First-principles data

Na4Ag2SbAs (Amm2) by PBE (remark: doubtful) -> static permittivity 20.9
NiSi2 (Fm-3m), neutral Ni-on-Si antisite, 24-atom cell by r2SCAN -> density of states within about 0.4 eV of the Fermi level 0.295 states/eV per atom
Ru2Al3 (I4/mmm), (001) surface, 7.2 Å film by PBE (remark: doubtful) -> density of states within about 0.2 eV of the Fermi level 0.225 states/eV per atom
La3YO6 (P3m1), (11-20) surface, 7.7 Å film by r²SCANh -> computed smallest direct gap 3.951 eV
LuTlPI (R3m), two-dimensional structure, N = 3 layers by rev-vdW-DF2 -> mean distance to the nearest neighbour 2.862 Å, height between the outermost atoms 22.37 Å, mean spacing of the layers 8.587 Å
W2Mo2TeS3Se4 (Pm) by r²SCAN+D3(BJ) (remark: doubtful) -> mean electron mass 0.63 m_e
SrCdZnAs2 (11-20) (P3m1), 8.6 Å thick by LDA (remark: doubtful: it includes the strain energy of another functional's geometry) -> surface energy 0.70 J/m2
AlB4P5 (Cm), neutral vacant boron site (site 3 of 4), calculated in a cell of 30 atoms by PBE -> mean outward shift of the defect site's first shell of neighbours -0.043 Å, largest shift of a host atom 0.192 Å